## c-BN, nearest-neighbor Be_B–H_i pair, charge -1, spin 1/2, about C3v symmetry
r²SCAN on HSE06 geometries results
remark: this charge is never the stable one
combined contribution of all boron atoms to the net spin magnetisation: 0.14 electrons
combined contribution of all beryllium atoms to the net spin magnetisation: 0.01 electrons
combined contribution of all hydrogen atoms to the net spin magnetisation: 0.47 electrons
combined contribution of all nitrogen atoms to the net spin magnetisation: 0.39 electrons